Simulation summary

We ran r²SCAN on YMnNi₄ [F4̄3m, no. 216] and found that its net spin moment is 0.94 μB/atom. When MgZnS2 [P-4m2] is calculated with r2SCAN+rVV10, the net spin moment is 0.00 μB/atom. We ran HSE06 on hexagonal YInO₃ [P6₃cm, no. 185] and found that its net spin moment is 0.00 μB/atom. When TiV₅ [C2/m, no. 12] is calculated with GGA-PBEsol, the net spin moment is 0.00 μB/atom. When Cs₂CeCl₆ [Fm3̄m, no. 225] is calculated with r²SCAN, the net spin moment is 0.00 μB/atom. When Ta₃Al₂Si₄ [Fddd, no. 70] is calculated with r²SCAN, the net spin moment is 0.00 μB/atom. When LuAuIn [P6̄2m, no. 189] is calculated with r²SCAN, the net spin moment is 0.00 μB/atom. We ran r²SCAN on Li₂Ca₂Ta₃O₁₀ [I4/mmm, no. 139] and found that its net spin moment is 0.00 μB/atom. When LiNiP₃O₉ [R3, no. 146] is calculated with r2SCAN+U (remark: the magnetic order is undecided), the net spin moment is 0.14 μB/atom. We ran r²SCAN on ScCu₂As₂ [P3̄m1, no. 164] and found that its net spin moment is 0.00 μB/atom. When ScSe₅ [P1̄, no. 2] is calculated with r²SCAN, the net spin moment is 0.00 μB/atom. When InIrO₄ [P2₁/c, no. 14] is calculated with r²SCAN, the net spin moment is 0.00 μB/atom. We ran r²SCAN on Fe₃NiP₂ [P6̄2m, no. 189] and found that its net spin moment is 0.00 μB/atom. We ran r2SCAN+U on Sc₃VO₆ [Ia3̄, no. 206] and found that its net spin moment is 0.00 μB/atom. When Nb₃Mn₃C [Fd3̄m, no. 227] is calculated with GGA-PBEsol, the net spin moment is 0.38 μB/atom. We ran r²SCAN on Pr2SnSi2S8 [Cc] (remark: 4f moments left out) and found that its net spin moment is 0.00 μB/atom.